| Crystal | Symmetry | System | Theory | E$_{vac}$ − E$_{F}$ [eV] |
|---|---|---|---|---|
| monoclinic Ti$_{3}$Nb$_{2}$C$_{4}$ | C2/m | (001) facet, 13.1 Å film | GGA-PBEsol | 3.49 |
| AgS2 | Pa-3 | (001) surface, 6.1 Å film | GGA-PBEsol | 5.22 |